DFT results

- ZB InP, P self-interstitial, charge state -1, C2 symmetry: PBEsol at r2SCAN's lattice (remark: may depend on the cell's size and k-points) P-P bond distance at the defect site 2.202 Å